{"formula": "O3* → O2* + O* on Rh(211) already carrying 5.6 × 10¹⁴ Cl adatoms/cm²", "case": "supercell area of 1.07 nm²", "xc": "r2SCAN+rVV10//rev-vdW-DF2", "remark": "the same calculation in rev-vdW-DF2 missed its lab check on clean surfaces' barriers; an adsorbed state may be short-lived; no saddle, as the path falls straight to the products; the slab's lower magnetic state isn't used; a reactant or product has no intact minimum", "maximum energy along the proposed path relative to the separately adsorbed products [eV]": 1.37}
{"formula": "decomposition of surface-bound N2O to surface-bound NO and N on Mo(110) with 4.5 coadsorbed N(CH3)2 per nm²", "case": "supercell area of 1.12 nm²", "xc": "optB88-vdW//rev-vdW-DF2", "remark": "the same calculation in rev-vdW-DF2 missed its lab check on clean surfaces' barriers; the layer rearranges into a higher form than its reference, and a lower one may exist; no saddle, as the path falls straight to the products", "maximum energy along the proposed path relative to the separately adsorbed products [eV]": 2.53}
{"formula": "decomposition of SiH2Cl2* to SiHCl2* + H* over silicon-terminated NbSi2(10-12) with preadsorbed iodine (5.2 atoms/nm²)", "case": "supercell area of 1.53 nm²", "xc": "rev-vdW-DF2", "remark": "this method missed its lab check on clean surfaces' barriers; the layer rearranges into a higher form than its reference, and a lower one may exist; the barrier may be far too high, as the top wasn't joined to the reactant; no saddle, as the path falls straight to the products", "maximum energy along the proposed path relative to the separately adsorbed products [eV]": 0.69}
{"formula": "the reaction O3* → O2* + O* on Ru(0001) precovered with 5.9 Cl per nm²", "case": "1.02 nm² cell", "xc": "optB88-vdW//rev-vdW-DF2", "remark": "the same calculation in rev-vdW-DF2 missed its lab check on clean surfaces' barriers; no saddle, as the path falls straight to the products; the top lies below the separated reactants or products", "maximum energy along the proposed path relative to the separately adsorbed products [eV]": 2.78, "highest energy on the proposed pathway, relative to the vapour-phase reactant [eV]": -3.08}